Calculated properties

- fluorite-type AuGa2: LDA (remark: doubtful: it includes the strain energy of another functional's geometry) enthalpy of formation -0.25 eV/atom
- Co4 Fe3 Ni4 Pd4 Pt5 (I4mm): PET-OMat-S (machine-learned potential) enthalpy of formation -0.07 eV/atom
- Mn2CrCGe (I4/mcm): PBEsol (remark: doubtful) enthalpy of formation -0.17 eV/atom
- Ag2 Cu7 (I4/mmm): SevenNet-0 (machine-learned potential) enthalpy of formation 0.05 eV/atom
- Zr2TaSe6 (R-3): rev-vdW-DF2 enthalpy of formation -1.16 eV/atom
- As2 Nb3 P2 Ta1 (Cm): r2SCAN enthalpy of formation -0.92 eV/atom
- Ca1 O5 Sr4 (I4/m): SCAN+rVV10 (remark: doubtful: it includes the strain energy of another functional's geometry) enthalpy of formation -3.12 eV/atom
- Mo5 Ta2 (I4/mmm): SOGGA (remark: doubtful: it includes the strain energy of another functional's geometry) enthalpy of formation -0.14 eV/atom
- As1 Sc4 Se4 (I4/m): PBEsol enthalpy of formation -1.61 eV/atom
- Au2 Cu1 Pd5 (I4/mmm): LDA (remark: doubtful: it includes the strain energy of another functional's geometry) enthalpy of formation -0.04 eV/atom
- Co1 Fe2 Ga8 Ru5 (I4/mmm): r2SCAN (remark: doubtful) enthalpy of formation -0.22 eV/atom
- Mo2 S2 Se1 Te1 (Cm): rev-vdW-DF2 enthalpy of formation -0.74 eV/atom